DFT results

When S₄Tl₂ZnZr in C2/m, no. 12 (+1% biaxial strain in the (001) plane) is calculated with PBE, the unit-cell parameter a is 15.18 Å, the cell length b is 3.750 Å, the lattice constant c is 6.785 Å, the ρ is 5.999 g/cc, the mean NN distance is 2.658 Å and the min. Tl–1NN distance is 3.006 Å.
When CdFe₄O₇ in C2/c, no. 15 is calculated with PBE+U, the unit-cell parameter a is 13.53 Å, the cell length b is 9.460 Å, the lattice constant c is 5.654 Å and the cell angle beta (conventional cell) is 107.6 deg.
We ran PBE on BaPbZr2O6 in Pmm2 (-3.6% uniaxial strain along [100]) and found that its unit-cell parameter a is 4.061 Å, its cell length b is 8.457 Å, its lattice constant c is 4.349 Å, its ρ is 6.925 g/cc, its mean NN distance is 2.172 Å and its min. O–1NN distance is 1.997 Å.
We ran PBE on Ge₂IrNi₃Si₂ in Pm, no. 6 and found that its unit-cell parameter a is 5.347 Å, its cell length b is 3.439 Å, its lattice constant c is 5.923 Å, its ρ is 8.686 g/cc, its mean NN distance is 2.345 Å and its cell angle beta (conventional cell) is 90.02 deg.
We ran PBE on B1 zinc oxide (+2% biaxial strain in the (111) plane) and found that its unit-cell parameter a is 4.373 Å, its ρ is 6.467 g/cc, its mean NN distance is 2.187 Å, its min. O–1NN distance is 2.187 Å, its distance from oxygen to the furthest atom in its first coordination sphere is 2.187 Å and its out-of-plane strain ε_⊥ for the (111) orientation is -1.608 %. Experimentally, ZnO (rock salt, Fm-3m) has a = 4.28 Å (high-pressure allotrope). Experimentally, unstrained ZnO (rock salt, Fm-3m) has a density of 6.91 g/cm³.
We ran PBE on ordered CdSe₀.₅Te₀.₅ in P6̄m2, no. 187 (at 1.5 GPa) and found that its unit-cell parameter a is 4.154 Å, its lattice constant c is 6.866 Å, its ρ is 6.981 g/cc, its mean NN distance is 2.924 Å, its min. Te–1NN distance is 3.003 Å and its distance from tellurium to the furthest atom in its first coordination sphere is 3.003 Å.
We ran r²SCAN on ordered W₀.₅Mo₀.₅O₃ in P4/nmm, no. 129 and found that its unit-cell parameter a is 5.293 Å, its lattice constant c is 8.040 Å, its ρ is 5.539 g/cc, its mean NN distance is 1.810 Å, its min. W–1NN distance is 1.739 Å and its distance from tungsten to the furthest atom in its first coordination sphere is 1.901 Å.
When AsCuF₄ in Cmmm, no. 65 (at 12 GPa) is calculated with PBEsol, the unit-cell parameter a is 6.405 Å, the cell length b is 6.426 Å, the lattice constant c is 3.441 Å, the ρ is 5.030 g/cc and the mean NN distance is 1.963 Å.